Calculated properties

| Formula | Space group | Case | Theory | Atomic volume [Å³/atom] |
|---|---|---|---|---|
| CuZn9O10 | P1, triclinic | - | r2SCAN+U+rVV10 | 11.7 |
| SrNbWTe5 | P-1 | - | r2SCAN meta-GGA | 31.9 |
| CoGa2VTe6 | C2, monoclinic | - | r2SCAN+rVV10 | 26.2 |
| Hg4SiO4 | Cc | - | r2SCAN+rVV10 | 17.4 |
| Au2HfO5 | P21/c, monoclinic | - | r2SCAN meta-GGA | 12.8 |
| Ta6GeBi | P4/nmm | - | r2SCAN meta-GGA | 19.4 |
| PtSe | R-3m | - | DFT-LDA | 18.8 |
| Bi2ZrO5 | P21/c, monoclinic | - | r2SCAN+rVV10 | 13.7 |
| MgSn5N4 | P-3m1 | - | r2SCAN+rVV10 | 16.1 |
| GaTi2SiN5 | P-1, triclinic | - | r2SCAN meta-GGA | 10.5 |
| Y2BiNiO6 | P21 | - | r2SCAN+U+rVV10 | 12.7 |
| Ti3N2 | Cmc21 | no spin | r2SCAN meta-GGA | 11.2 |